1. monoclinic hafnium oxide in P2_1/c, sulfur substitutional on oxygen neighboring hydrogen in an interstitial position, on the O site with 3 Hf neighbours at a mean 2.08 Å, net spin 0 μB at charge +3 and 1 μB at charge +2: HSE06 (remark: it has rearranged away from the named sites; one charge is never the lowest (negative U)) charge-state transition level (+3/+2) referenced to the VBM 2.33 eV, charge-state transition level (+3/+2) under the CBM 3.39 eV
2. paratellurite (tellurium dioxide), lithium substitutional on tellurium: G0W0 from r2SCAN + r2SCAN relaxation energies (remark: the host's gap may be too narrow; the carriers probably lie mostly on the host's atoms; not converged with the cell's size; not checked against measurements) charge-state transition level (−1/−3) referenced to the VBM 1.65 eV
3. monoclinic zirconia in P2_1/c, boron in an interstitial position: r2SCAN with HSE06 band edges (remark: a lower state may be missing; the host's gap may be too narrow) charge-state transition level (−1/−3) referenced to the VBM 4.67 eV, charge-state transition level (−1/−3) under the CBM 0.54 eV
4. HfSiO4 (hafnium silicate) in I4_1/amd, aluminum substitutional on silicon neighboring an oxygen vacancy, in its lowest form at each charge: r²SCAN (remark: not checked against measurements) charge-state transition level (+1/0) referenced to the VBM 3.00 eV, pressure coefficient of the energy separation from the VBM up to the (+1/0) level -10 meV/GPa, pressure derivative of the (+1/0) level depth below the conduction-band minimum 35 meV/GPa
5. tellurobismuthite (bismuth telluride), palladium substitutional on bismuth: r2SCAN+rVV10 with HSE06 band edges (remark: spin-orbit coupling matters here, and is left out; less sure for a partly filled d or f shell; this method missed its lab check) charge-state transition level (0/−1) referenced to the VBM 0.51 eV, charge-state transition level (0/−1) under the CBM 0.33 eV
6. rutile SnO2 in P42/mnm, Ag on Sn's site, net spin 2 μB at charge -1 and 1 μB at charge -2: DD-r2SCAN charge-state transition level (−1/−2) referenced to the VBM 3.27 eV, charge-state transition level (−1/−2) under the CBM 0.72 eV
7. rhombohedral bismuth selenide, silver substitutional on bismuth: DD-RSH-CAM + a hydrogenic model with r2SCAN's band mass (remark: spin-orbit coupling matters here, and is left out; less sure for a partly filled d or f shell; this method missed its lab check) charge-state transition level (0/−1) referenced to the VBM 0.00 eV, charge-state transition level (0/−1) under the CBM 0.75 eV, charge-state transition level (−1/−2) referenced to the VBM 0.00 eV, charge-state transition level (−1/−2) under the CBM 0.75 eV
8. HfZrO4 in Pc, C on O's site, on the O site with 1 Hf + 2 Zr neighbours at a mean 2.11 Å, net spin 0 μB at charge 0 and 1 μB at charge -1, in a metastable form at charge -1: DD-r2SCAN (remark: one charge is never the lowest (negative U)) charge-state transition level (0/−1) referenced to the VBM 3.34 eV, charge-state transition level (0/−1) under the CBM 2.99 eV
9. OH on S's site in free-standing monolayer MoSSe (Janus 2H): dielectric-dependent range-separated hybrid r2SCAN (remark: such values missed their lab check) charge-state transition level (+1/0) referenced to the VBM 1.70 eV, charge-state transition level (+1/0) under the CBM 0.90 eV, (+1/0) charge transition level relative to the vacuum level -4.64 eV
10. Si2CN4 (silicon carbodiimide nitride) in Aea2, calcium substitutional on silicon: r2SCAN with HSE06 band edges + a polaron self-interaction correction (remark: the host's gap may be too narrow) charge-state transition level (−1/−2) referenced to the VBM 2.32 eV, charge-state transition level (−1/−2) under the CBM 3.45 eV
11. Pb2ZrTiO6 (PZT 50/50) in R3m, gold substitutional on zirconium: HSE06 (remark: spin-orbit coupling matters here, and is left out; less sure for a partly filled d or f shell; the host's gap is unsure) charge-state transition level (+1/−1) referenced to the VBM 1.11 eV, charge-state transition level (+1/−1) under the CBM 2.81 eV, charge-state transition level (−1/−3) referenced to the VBM 1.18 eV, charge-state transition level (−1/−3) under the CBM 2.74 eV
12. interstitial W in a-SiOₓ with stoichiometry parameter x = 1.5, mean over cells' lowest sites: DD-PBE0 on r2SCAN geometries (remark: not checked against measurements; the glass is a bond-switching model; charge or spin leaves the guest in some cells) charge-state transition level (+3/+2) referenced to the VBM 0.13 eV
13. c-silicon, indium at a substitutional site neighboring tellurium at a substitutional site, in its lowest form at each charge: HSE06 charge-state transition level (+1/0) referenced to the VBM 1.06 eV, pressure coefficient of the energy separation from the VBM up to the (+1/0) level -10 meV/GPa, pressure derivative of the (+1/0) level depth below the conduction-band minimum -8 meV/GPa
14. AlGa3P4 in P-43m, zinc in an interstitial position, an ordered alloy: HSE06 (remark: a lower state may be missing; the guest may have taken a host atom's site; this method missed its lab check) charge-state transition level (+2/0) referenced to the VBM 1.33 eV, charge-state transition level (+2/0) under the CBM 0.96 eV
15. alpha-alumina, carbon substitutional on aluminum neighboring a gallium substitutional on aluminum, in its lowest form at each charge: r²SCAN (remark: not checked against measurements) charge-state transition level (+2/+1) referenced to the VBM 0.04 eV, pressure coefficient of the energy separation from the VBM up to the (+2/+1) level -8 meV/GPa, pressure derivative of the (+2/+1) level depth below the conduction-band minimum 57 meV/GPa
16. added Co atom in a-Nb2O5, mean over cells' lowest sites: PBEsol on r2SCAN geometries (remark: not checked against measurements; a learned potential made the glass; an electronic state is unsure) charge-state transition level (+2/+1) referenced to the VBM 2.19 eV
17. cubic diamond (carbon), germanium at a substitutional site neighboring nitrogen at a substitutional site, in its lowest form at each charge: r²SCAN charge-state transition level (0/−1) referenced to the VBM 3.83 eV, pressure coefficient of the energy separation from the VBM up to the (0/-1) level 4 meV/GPa, pressure derivative of the (0/-1) level depth below the conduction-band minimum 1 meV/GPa
18. wurtzite ZnO in P63mc, C on O's site, net spin 0 μB at charge +6 and 1 μB at charge +5, in a metastable form at charge +6: HSE06 (remark: one charge is never the lowest (negative U); an unsure charge correction) charge-state transition level (+6/+5) referenced to the VBM 0.88 eV, charge-state transition level (+6/+5) under the CBM 1.66 eV
19. 4H-silicon carbide in P6_3mc, gallium substitutional on silicon neighboring a vanadium substitutional on silicon, in its lowest form at each charge: DD-r2SCAN (remark: the pair may not be bound; not checked against measurements) charge-state transition level (−1/−2) referenced to the VBM 2.69 eV, pressure coefficient of the energy separation from the VBM up to the (-1/-2) level 17 meV/GPa, pressure derivative of the (-1/-2) level depth below the conduction-band minimum -14 meV/GPa
20. wurtzite AlN in P63mc, Re on Al's site, net spin 0 μB at charge +4 and 1 μB at charge +3: DD-r2SCAN (remark: an unsure charge correction) charge-state transition level (+4/+3) referenced to the VBM 0.45 eV, charge-state transition level (+4/+3) under the CBM 6.20 eV
21. Al3GaP4 in P-43m, antimony substitutional on aluminum, an ordered alloy: G0W0 from r2SCAN + r2SCAN relaxation energies (remark: not converged with the cell's size; not checked against measurements) charge-state transition level (+2/+1) referenced to the VBM 1.35 eV, charge-state transition level (+1/0) referenced to the VBM 1.81 eV
22. bixbyite indium oxide in Ia-3, molybdenum substitutional on indium neighboring an indium vacancy, on the In site with 6 O neighbours at a mean 2.19 Å and the In site with 6 O neighbours at a mean 2.19 Å, net spin 0 μB at charge +2 and 1 μB at charge +1, in a metastable form at charge +1: HSE06 (remark: one charge is never the lowest (negative U)) charge-state transition level (+2/+1) referenced to the VBM 2.03 eV, charge-state transition level (+2/+1) under the CBM 0.57 eV
23. quartz (silica) in P3_221, carbon substitutional on oxygen neighboring lithium in an interstitial position, net spin 1 μB at charge +2 and 2 μB at charge +1, in a metastable form at charge +1: HISS (remark: one charge is never the lowest (negative U); the pair isn't bound at some charges; this method missed its lab check) charge-state transition level (+2/+1) referenced to the VBM 4.48 eV, charge-state transition level (+2/+1) under the CBM 4.49 eV
24. β-Ga2O3 in C2/m, F on O's site next to a vacancy of Ga, on the Ga site with 4 O neighbours at a mean 1.84 Å and the O site with 3 Ga neighbours at a mean 1.91 Å, net spin 2 μB at charge 0 and 1 μB at charge -1: HISS (remark: this method missed its lab check) charge-state transition level (0/−1) referenced to the VBM 1.71 eV, charge-state transition level (0/−1) under the CBM 3.69 eV